DFT results

L10 PtZn(110) surface, 14.2 Å slab | PET-OMAD-S (machine-learned potential) | γ_surf: 1.7 J/m2
orthorhombic Al2 Ga1(001) surface (Immm, #71), 4.3 Å slab | PBE | γ_surf: 0.9 J/m2
chalcopyrite CdGeAs2(110) surface, 16.8 Å slab | PBE (remark: doubtful: it includes the strain energy of another functional's geometry) | γ_surf: 0.5 J/m2
orthorhombic C1 N1 Ti2(100) surface (Pmmn, #59), 4.5 Å slab | PET-MAD-S 1.6 (machine-learned potential) | γ_surf: 3.8 J/m2
InGaAs2 (C2), (100) surface, 14.8 Å film | PBEsol (remark: doubtful: it includes the strain energy of another functional's geometry) | γ_surf: 0.6 J/m2
HfZr2TiN2 (Amm2), (010) surface, 15.2 Å film | optB88-vdW (remark: doubtful: it includes the strain energy of another functional's geometry) | γ_surf: 2.5 J/m2
orthorhombic C1 Hf1 K4 S6(010) surface (Imm2, #44), 5.7 Å slab | rSCAN (remark: doubtful: it includes the strain energy of another functional's geometry) | γ_surf: 0.3 J/m2
TiMo (Cmmm), (010) surface, 11.5 Å film | EAM (force field) | γ_surf: 1.8 J/m2
orthorhombic As4 Sr3(010) surface (Fdd2, #43), 13.3 Å slab | SCAN (remark: doubtful: it includes the strain energy of another functional's geometry) | γ_surf: 0.6 J/m2
delafossite CuRhO2 (R-3m), (10-10) surface, 5.4 Å film | PBEsol (remark: doubtful: it includes the strain energy of another functional's geometry) | γ_surf: 1.6 J/m2
bcc Fe (Im-3m), (111) surface, 8.9 Å film | MACE-MPA-0 (machine-learned potential) | γ_surf: 2.7 J/m2 [experiment: Fe (Im-3m): mean surface energy = 2 J/m²]
WC-type NbN(11-20) surface, 7.3 Å slab | PBEsol | γ_surf: 3.2 J/m2
orthorhombic ordered Mg0.2Zn0.8Se0.2Te0.8(100) surface (Imm2, #44), 6.5 Å slab | PET-OMat-S (machine-learned potential) | γ_surf: 0.3 J/m2
cubic Ru(311) surface (Fm-3m, #225), 9.2 Å slab | PBE | γ_surf: 3.0 J/m2
orthorhombic Al1 H3(010) surface (Pnnm, #58), 3.7 Å slab | r²SCAN (remark: doubtful: it includes the strain energy of another functional's geometry) | γ_surf: 0.5 J/m2
In1 Sb1(110) surface, 11.7 Å slab | PBEsol (remark: doubtful: it includes the strain energy of another functional's geometry) | γ_surf: 0.5 J/m2
monoclinic Cd1 Hf4 Pt1(100) surface (C2/m, #12), 22.6 Å slab | revPBE (remark: doubtful: it includes the strain energy of another functional's geometry) | γ_surf: 2.4 J/m2
hexagonal Hf2 N2 S1(11-20) surface (P6_3/mmc, #194), 3.6 Å slab | SevenNet-l3i5 (machine-learned potential) | γ_surf: 1.2 J/m2
cubic Sn3 Y1(111) surface (Pm-3m, #221), 8.0 Å slab | PET-MAD-S 1.6 (machine-learned potential) | γ_surf: 0.5 J/m2
cubic Cu1 Pt2 Zn1(110) surface (Fm-3m, #225), 8.5 Å slab | PBEsol | γ_surf: 1.8 J/m2
pyrite-type CdS2(001) surface, 15.7 Å slab | CHGNet 0.3.0+D3(BJ) (machine-learned potential) | γ_surf: 0.4 J/m2
cubic Mn1 Pt1 Sb1(110) surface (F-43m, #216), 4.4 Å slab | PBE | γ_surf: 1.0 J/m2
HfPtGe2 (Pmn21), (100) surface, 3.9 Å film | PBE | γ_surf: 1.1 J/m2
tetragonal Hf1 S1 Si1(100) surface (P4/nmm, #129), 7.0 Å slab | WC (remark: doubtful: it includes the strain energy of another functional's geometry) | γ_surf: 1.8 J/m2
CdZn3O4 (P3m1), (11-20) surface, 8.4 Å film | SevenNet-l3i5+D3(BJ) (machine-learned potential) | γ_surf: 1.0 J/m2
rhombohedral ordered ZnSe0.4Te0.6(11-20) surface (R3m, #160), 8.4 Å slab | PBE (remark: doubtful: it includes the strain energy of another functional's geometry) | γ_surf: 0.2 J/m2
WMo2Si6 (C222), (001) surface, 6.6 Å film | PET-OMat-S (machine-learned potential) | γ_surf: 1.7 J/m2
tetragonal Ag1 Cu1 Sn1(001) surface (I4/mmm, #139), 12.6 Å slab | LDA (remark: doubtful: it includes the strain energy of another functional's geometry) | γ_surf: 0.7 J/m2
Hf2Zr4C3N3 (C2/m), (100) surface, 9.8 Å film | PBE | γ_surf: 3.1 J/m2
hexagonal close-packed Pb(0001) surface, 8.7 Å slab | PBE | γ_surf: 0.3 J/m2 [experiment: Pb (fcc, Fm-3m): mean surface energy = 0.56 J/m²]
cubic Fe2 Pb1 Ru1(110) surface (Fm-3m, #225), 8.7 Å slab | PBEsol | γ_surf: 0.9 J/m2
CrB-type CaSi(001) surface, 9.7 Å slab | r²SCAN (remark: doubtful: it includes the strain energy of another functional's geometry) | γ_surf: 0.8 J/m2